DFT results

[PBE+D2] CaRu2P2 (I4/mmm): DOS within ~0.2 eV of EF = 0.286 states/eV per atom
[r2SCAN+rVV10] WReS3Se, 2D sheet: DOS within ~0.2 eV of EF = 0.485 states/eV per atom